Simulation summary

tetragonal Os2CsB2 (001) (I4/mmm)
functional: r2SCAN+rVV10
work function φ: 1.40 eV

orthorhombic IrLaSi2 (150) (Cmcm)
functional: r²SCAN
work function φ: 3.78 eV

Br|Si1Ge2Si1|Br at +2% strain with 15×10¹² electrons per cm²
functional: VASP (PBE, rigid bands)
energy-gap Stark shift: -38 meV
gate voltage: 1.17 V
capacitive effective thickness: 1.62 nm

rhombohedral AlBiO3 (R3c)
functional: r2SCAN+rVV10
mean atomic volume: 11.0 Å³ per atom

orthorhombic Pt2RbGe2 (001) (Fmmm), different surface termination
functional: GGA-PBE
surface energy σ: 0.43 J m⁻²

monoclinic AlNa3Rb2O4 (C2), interstitial hydrogen
functional: the study of a defect in DD-RSH-CAM (on r2SCAN's structures)
E_C − E_D of interstitial hydrogen (DD-RSH-CAM): 1.41 eV
defect acceptor ionization energy E_A − E_V from DD-RSH-CAM: 4.96 eV
deepest defect level from the nearest band edge (DD-RSH-CAM): 1.41 eV

tetragonal Nd8CaS9F8 (P4/nmm)
functional: r²SCAN
formation energy: -3.28 eV per atom

Pb2LaF7 (I4/mmm)
functional: HSE
theoretical band gap: 5.97 eV